Calculated properties

Formula, Symmetry, System, Functional, Defect formation enthalpy ΔHf [eV]
Y2BiO2, I4/mmm, "neutral vacant O site, O-rich", r2SCAN, 6.40